amorphous InGaZnO4 (cooled at 3 K/ps), Zn atom (bonded to 4 O; 2.95 Å from the defect) at interstitial H (charge -1; as a hydroxyl; nearest metals In at 2.3 Å, Ga at 2.5 Å, In at 2.5 Å, Ga at 2.8 Å and Zn at 3.0 Å); r²SCAN (remark: such values missed their lab check; a learned potential made the glass; metals trap two of the electrons, and in HSE06 such forms are almost never as stable as charge +1); zinc-67 quadrupolar coupling C_Q 23.8 MHz; quadrupolar asymmetry parameter ηQ 0.18